Simulation summary

crystal	space group	method	result
LaY3	P-6m2	DFT (r2SCAN)	free-carrier plasma energy without interband screening 2.62 eV; minimum unscreened plasma energy over polarizations 2.25 eV; lowest plasmon frequency 11.28 eV; negative of the ratio of the real to the imaginary part of the permittivity at 633 nm 0.19; solar absorptance at zero transmittance 41 %; luminous transmittance of a 10 nm thick film 23 %
Cs2PbNb6Br18	R-3	r²SCAN+rVV10	zz component of the Nb electric-field-gradient tensor in its principal axis system -6.22 ×10²¹ V/m²; η of the EFG at Nb 0.02; modulus of the niobium nuclear quadrupole coupling e²Qq/h 48.1 MHz; position of the highest-frequency peak in the niobium NQR spectrum 8.01 MHz
KLiHfTe3	P21/m	r²SCAN+rVV10	mean Bader basin volume V_Bader of K 22.6 Å^3; mean Bader basin volume V_Bader of Li 3.7 Å^3; mean Bader basin volume V_Bader of Hf 15.2 Å^3; mean Bader basin volume V_Bader of Te 47.7 Å^3
cubic K3Bi	Fm-3m	r²SCAN+rVV10	single-crystal elastic constant C11 18.0 GPa; single-crystal elastic constant C12 12.4 GPa; single-crystal elastic constant C44 15.7 GPa
Mg3Zn2In	P4/mmm	DFT (r2SCAN)	cell volume per atom 19.2 A^3/atom
Y2Sc6O	I4/mmm	DFT (r2SCAN)	DOS at EF 1.21 per eV per atom
BaCa2ZnS4	Cmcm	r²SCAN shifted to the HSE06 gap	long-wavelength refractive index 2.18; high-frequency relative permittivity 4.76; refractive index at 589 nm 2.27; birefringence in the long-wavelength limit 0.033; birefringence (λ = 589 nm) 0.037; Abbe value 19
C22H10Br2F4	P-1	r²SCAN+rVV10	calculated smallest valence-to-conduction band separation at the same k-point 2.63 eV
TaNb5Ru6	Immm	DFT (r2SCAN)	minimum tantalum–ruthenium bond distance d_min 2.62 Å; minimum niobium–ruthenium bond distance d_min 2.67 Å; nearest-neighbour spacing d(Nb–Nb) 2.81 Å
BaY2F8	I-42m	DFT (r2SCAN)	mh* (ab plane) 45 m₀
Sc6PtAl5	Cmmm	DFT (r2SCAN)	R(450 nm) 50 %; R(550 nm) 55 %; R(633 nm) 57 %; R(650 nm) 57 %
CoTi3Te6	R-3	DFT (r2SCAN)	occupation n_5p per Te atom 4.4; occupied Te 5p band center relative to the Fermi level -3.29 eV